Simulation summary

r2SCAN run on BaGd2Se3 (C2/m, monoclinic), under biaxial strain of +0.8% in the (100) plane finished: net spin moment = 0.00 μ_B/atom
rVV10 run on CsCl-type CoSi (Pm-3m), spins alternating (111) planes finished: net spin moment = 0.00 μ_B/atom
PBEsol run on MnFe2Al4 (R-3m, rhombohedral) (remark: not the ground state) finished: net spin moment = 0.72 μ_B/atom
LDA (VWN) run on Mn3Al2Si (Cmmm, orthorhombic) finished: net spin moment = 0.98 μ_B/atom